Calculations on a substitutional Mo impurity at the In site in zinc blende InSb (chemical potentials referenced to the elemental phases) with r²SCAN+rVV10 with HSE06 band edges (remark: an unsure finite-size correction; not checked against measurements) yield an E_form (E_F at midgap) of 2.62 eV and a lowest-formation-energy charge state at midgap of 1 e. With ωB97M-V//r²SCAN+rVV10, we obtain for the reaction C3H9Si* + H2O → C3H10OSi + H* at a full inhibitor layer of (dimethylamino)trimethylsilane (bound by SiMe3(NMe2) + H* → SiC3H9* + C2H7N; 2.7 per nm²) on OH-terminated amorphous Al2O3 (7.2 OH nm⁻²) (A = 1.11 nm² per cell) (remark: r2SCAN+rVV10 missed its lab check on layers' densities and losses; a higher saddle may lie on the way; a lower path may exist; one patch of a glass that a learned potential made; the slab has a lower form) an activation energy from the adsorbed state of 1.93 eV and a transition-state energy referenced to the reactants at infinite separation of 1.04 eV. Calculations on a Zn atom (neighbours O at 1.95, 1.98, 2.06 and 2.17 Å; nearest metal Zn at 2.72 Å; 2.54 Å from the defect) at an O vacancy (charge +2; the missing O was bonded to 3 In and 1 Zn; nearest metals Zn at 2.5 Å, In at 2.6 Å, In at 2.7 Å, In at 2.7 Å and In at 3.0 Å) in amorphous In-Zn-O with In:Zn = 5:1 with r²SCAN ΔSCF (remark: not checked against measurements; a learned potential made the glass; without the cell's charged background, about 0.2 eV higher per unit of positive charge) yield a Zn 2p XPS binding energy shift vs. the mean over Zn atoms in the defect-free film of 0.91 eV. Calculations on an O atom (bonded to 1 In, 1 Ga and 1 Zn; 4.00 Å from the defect) at interstitial H (charge +1; as a hydroxyl; nearest metals Ga at 2.3 Å, Zn at 2.5 Å, Zn at 2.7 Å, In at 2.8 Å and In at 3.5 Å) in amorphous InGaZnO4 (cooled at 270 K/ps) with HSE06 on r²SCAN geometries (remark: such values missed their lab check; a learned potential made the glass; includes a lasting rearrangement of the glass) yield a C_Q(¹⁷O) of 6.19 MHz. Calculations on gaseous SbH2(NH2)⁺ (doublet, cation of: amidodihydridoantimony) with ωB97X-D3(BJ) yield a Sb–H interatomic distance (central atom to ligand) of 1.682 Å, a Sb-N internuclear distance of 1.966 Å, an angle subtended at Sb by two H atoms of 107 ° and a θ_H-Sb-N of 101 °. Calculations on interstitial O in 4H-SiC (4H polytype, charge -2, C3v symmetry, atom: the defect's O, with 4 Si as neighbours) with r2SCAN (remark: further local modes may be missing) yield an Einstein frequency along the stiffest axis (all other atoms fixed) of 669 1/cm, an Einstein-oscillator wavenumber ν̃_E for one atom vibrating along its second-stiffest axis in an otherwise rigid lattice of 625 1/cm and a ν̃_E (softest axis, all other atoms fixed) of 623 1/cm. With a collision-limit estimate on r²SCAN-D4//PBE0-D3(BJ), we obtain for the gas-phase reaction GaMe2(GeH3) → GaMe2 + GeH3 (remark: not checked against measurements) a log₁₀ of the upper-bound high-pressure-limit rate coefficient in s⁻¹ at 200 °C of -12.7, a log₁₀ of the upper-bound high-pressure-limit rate coefficient in s⁻¹ at 300 °C of -7.6 and a log₁₀ of the upper-bound high-pressure-limit rate coefficient in s⁻¹ at 400 °C of -4.0. With r2SCAN, we obtain for one F atom replacing one O atom in amorphous In-Ga-Zn oxide (In:Ga:Zn atomic ratio 1:3:6) (charge: +1, species: fluoride, F neighbors: Ga 1.96 Å, Zn 2.21 Å, Zn 2.30 Å) (remark: a learned potential made the glass) a highest local vibrational mode frequency of the defect (harmonic, frozen host) of 358 1/cm and a Bader charge of that F of -0.80 e. With r2SCAN, we obtain for Ta5As4 (tantalum arsenide) (I4/m) (r2SCAN lattice parameters and atomic positions) an areal ballistic conductance for transport normal to the (001) plane of 0.325 ×10¹⁵ S/m², an areal ballistic conductance for transport normal to the (100) plane of 0.201 ×10¹⁵ S/m², an areal ballistic conductance for transport normal to the (110) plane of 0.197 ×10¹⁵ S/m², an areal ballistic conductance for transport normal to the (101) plane of 0.314 ×10¹⁵ S/m² and an areal ballistic conductance for transport normal to the (111) plane of 0.304 ×10¹⁵ S/m². Calculations on gaseous LiCp (name: (cyclopentadienyl)lithium) with binary-encounter-Bethe (BEB) theory on Hartree-Fock orbitals with an ωB97M-V threshold (remark: not checked against measurements) yield an electron-impact TICS at 70 eV of 13.2 Å², an electron-impact TICS at 100 eV of 12.6 Å², an electron-impact TICS at 200 eV of 9.76 Å², an electron-impact TICS at 500 eV of 5.64 Å² and an electron-impact TICS at 1000 eV of 3.40 Å². Calculations on the gas-phase reaction CdEt → Cd + Et with ωB97M-V//PBE0-D3(BJ) yield an enthalpy of bond dissociation at 298 K of 28.5 kJ mol⁻¹, a reaction free energy at 298 K and 1 bar of -5 kJ mol⁻¹, a reaction free energy at 500 K and 1 bar of -28 kJ mol⁻¹ and a reaction free energy at 700 K and 1 bar of -51 kJ mol⁻¹. With PBEsol ΔSCF on r²SCAN geometries, we obtain for a vacant Zr site adjacent to a vacant O site in monoclinic ZrO2 (charge -2, on the O site with 3 Zr at 2.05 to 2.16 Å, atom: Zr with 6 O at 1.93 to 2.27 Å, 2.3 Å from the defect) (remark: such values missed their lab check, which had only other elements) a change in zirconium 3d binding energy from its perfect-crystal value of -0.44 eV.